Simulation summary

Compound & Space group & Case & Method & Result \\
\hline
α-GaN & - & $\mathrm{N_{i}}$–$\mathrm{Sc_{Ga}}$, charge +1, spin 1, about Cs symmetry, nucleus: Ga with 4 N at 1.90 to 1.93 Å, 1.93 Å from the atom with the most spin & DD-PBE0 on HSE06 geometries & quadrupole coupling eQVzz/h of ⁶⁹Ga 41.6 MHz; net spin on the atom (in its Voronoi cell) 0.040 electrons \\
beta-Ga$_2$O$_3$ & #12 & $\mathrm{Li_{Ga}}$–$\mathrm{Al_{Ga}}$, charge -1, spin 1/2, on the Ga site with 4 O at a mean 1.84 Å and the Ga site with 6 O at a mean 2.00 Å, about C1 symmetry, nucleus: Ga with 6 O at 1.84 to 2.15 Å, 4.28 Å from the atom with the most spin & hybrid DFT (HSE06) & quadrupole coupling eQVzz/h of ⁶⁹Ga -27.8 MHz; field-gradient asymmetry η 0.66; net spin on the atom (in its Voronoi cell) 0.000 electrons \\